Simulation summary

[r²SCAN] triclinic Al8Ta6O27F [P1]: electron effective mass at 14° from [111] = 7.4 m_e, electron effective mass at 8° from [01−1] = 9.8 m_e, electron effective mass at 13° from the a axis = 16 m_e
[r²SCAN] Cu3PSe2S2 [Pmn21]: effective mass of electrons along the crystallographic a axis = 0.27 m_e, electron effective mass along c = 0.39 m_e, electron effective mass along b = 0.39 m_e
[r²SCAN] tetragonal double perovskite Sr2CdWO6 [I4/m]: effective mass of conduction electrons within the a–b plane = 3.9 m_e, electron effective mass along c = 2.5 m_e
[r2SCAN+rVV10] triclinic TeBr2 [P1]: electron effective mass at 9° from the normal to the bc plane = 0.54 m_e, me* (16° from [001]) = 1.3 m_e, me* at 19° from the (010) plane normal = 1.5 m_e